r2SCAN gives N on O's site in amorphous InGaZnO4 of low density (4.75 g/cm³) (charge +1, as N bonded to an O, with O bonded to Ga at 1.88 Å, Ga at 1.97 Å, and N bonded to Ga at 1.94 Å, Zn at 2.10 Å, In at 2.29 Å, Ga at 2.33 Å) (remark: a learned potential made the glass) a O-N bond length of 1.541 Å, a highest harmonic wavenumber of the defect's atoms, with the host held of 800 cm-1, a Bader charge of that O of -0.87 e and a Bader charge of that N of -0.96 e.